DFT results

Task: estimate the r²SCAN result for Sc₂Fe₃Si (space group No. 194).
Answer: density 5.45 g/cm³, energy above competing phases -46 meV/atom, cohesive energy 4.89 eV/atom and states at Fermi level 0.20 per eV per atom

Task: estimate the r²SCAN result for the (011) surface plane of Ca₃Zr₂O₇ (space group No. 63) (remark: perhaps lowered by a distortion).
Answer: surface energy 1.14 J/m2

Q: What does HSE give for ZnSc₂O₄ (space group No. 227)?
A: The highest vibration at Γ, without the longitudinal shift, in HSE06 is 639 cm⁻¹, the strength of the strongest infrared line in HSE06 is 4672 km/mol per formula unit, the strength per volume of all the infrared lines in HSE06 is 73.90 km/mol per Å³, the share of the strongest infrared line in the strength of all, in HSE06 is 76 % and the frequency of the strongest infrared line in HSE06 is 337 cm⁻¹.

Q: What does Boltzmann equation in r2SCAN give for Be4Te3Se (space group I-42m) (temperature: 300)?
A: The mean lattice thermal conductivity at 300 K by the Boltzmann equation in r2SCAN is 39.66 W/(m K), the lattice thermal conductivity in its worst direction at 300 K by the Boltzmann equation in r2SCAN is 39.13 W/(m K), the ratio of the best direction's lattice thermal conductivity to the worst's at 300 K by the Boltzmann equation in r2SCAN is 1.02 and the mean width of the phonons, as a share of their frequency, in r2SCAN at 300 K is 0.3 %.

Task: estimate the Boltzmann equation in r2SCAN+rVV10 result for ordered InSe₀.₇₅S₀.₂₅ (space group No. 186).
Answer: share of the lattice thermal conductivity that is tunnelling between modes at 300 K by the Boltzmann equation in r2SCAN 0.56 %, ratio of the best direction's lattice thermal conductivity to the worst's at 300 K by the Boltzmann equation in r2SCAN 13.01, lattice thermal conductivity in its worst direction at 300 K by the Boltzmann equation in r2SCAN 0.85 W/(m K), mean width of the phonons, as a share of their frequency, at 300 K by the Boltzmann equation in r2SCAN 0.81 % and mean lattice thermal conductivity at 300 K by the Boltzmann equation in r2SCAN 7.68 W/(m K)

Q: What does r2SCAN+rVV10 give for MgAl (space group No. 123)?
A: The spin polarisation of the current, negative for the minority spin is 0.00 %, the root-mean-square Fermi velocity is 13.20 10⁵ m/s, the lowest plasma frequency of any direction is 8.89 eV, the resistivity times mean free path is 7.4 10⁻¹⁶ Ω m², the resistivity times mean free path, along the best axis is 7.1 10⁻¹⁶ Ω m² and the resistivity times mean free path, along the worst axis is 8.2 10⁻¹⁶ Ω m².

Task: estimate the Boltzmann equation in the hybrid HSE06 result for Mg₂NbN₃ (space group No. 15).
Answer: share of the lattice thermal conductivity that is tunnelling between modes at 300 K by the Boltzmann equation in HSE06 2.22 %, ratio of the best direction's lattice thermal conductivity to the worst's at 300 K by the Boltzmann equation in HSE06 2.37, lattice thermal conductivity in its worst direction at 300 K by the Boltzmann equation in HSE06 13.47 W/(m K), mean width of the phonons, as a share of their frequency, at 300 K by the Boltzmann equation in HSE06 1.40 %, mean lattice thermal conductivity at 300 K by the Boltzmann equation in HSE06 19.81 W/(m K) and mean lattice thermal conductivity in HSE06 at 300 K in grains of 50 nm 7.8 W/(m K)

Q: What does the Bethe-Salpeter equation for an X-ray absorption spectrum (on r2SCAN's bands) give for DyBi₂O₄Br (space group No. 123)?
A: The cross-section at the first peak of the O K edge by the Bethe-Salpeter equation is 2.13 Mb.